Computed values

## CH3C(C)CC(CH)CH2* + O* → CH2C(C)CC(CH)CH2* + OH* on Ru(10-15)
harmonic transition-state theory on r2SCAN+rVV10//rev-vdW-DF2 results
remark: the same calculation in rev-vdW-DF2 missed its lab check on barriers
lg(k_f/s⁻¹) at 200 °C, site-normalised, unit coverages: 2.2
lg(k_f/s⁻¹) at 300 °C, site-normalised, unit coverages: 3.9
lg(k_f/s⁻¹) at 400 °C, site-normalised, unit coverages: 5.2
lg(k_rev/s⁻¹) at 300 °C, site-normalised, unit coverages: 4.0

## dissociation of adsorbed Si2H6 into adsorbed SiH3SiH2 and H on O-precovered Mo(110) (8.0 O atoms per nm²), supercell area of 1.12 nm²
harmonic transition-state theory on optB88-vdW//rev-vdW-DF2 results
remark: the same calculation in rev-vdW-DF2 missed its lab check on clean surfaces' barriers; the layer rearranges into a higher form than its reference, and a lower one may exist; an adsorbate has partly split; an adsorbed state may be short-lived; it may split as it lands
log₁₀ of the forward rate constant k_f (s⁻¹) at 200 °C: 12.4
log₁₀ of the forward rate constant k_f (s⁻¹) at 300 °C: 12.4
log₁₀ of the forward rate constant k_f (s⁻¹) at 400 °C: 12.5

## reaction Ir(C2H4)2(Cp)* → Ir(cyclo[CCHCHCHCH])(C2H4)2* + H* on Ir(211) precovered with 5.5 H per nm², supercell area of 1.82 nm²
harmonic transition-state theory on rev-vdW-DF2 results
remark: this method missed its lab check on clean surfaces' barriers; may be too fast, as any rise to the separated fragments isn't counted
log₁₀ of the forward rate constant k_f (s⁻¹) at 200 °C: 5.0
log₁₀ of the forward rate constant k_f (s⁻¹) at 300 °C: 6.6
log₁₀ of the forward rate constant k_f (s⁻¹) at 400 °C: 7.7
base-10 logarithm of the reaction probability per incident gas molecule at 300 °C, if not blocked by the layer: 0.0

## PO* → O* + P* on Rh(111)
harmonic transition-state theory on RPBE//rev-vdW-DF2 results
log₁₀ of the forward rate constant k_f (s⁻¹) at 200 °C: -4.5
log₁₀ of the forward rate constant k_f (s⁻¹) at 300 °C: -1.5
log₁₀ of the forward rate constant k_f (s⁻¹) at 400 °C: 0.6
lg(k_rev/s⁻¹) at 300 °C, site-normalised, unit coverages: 3.4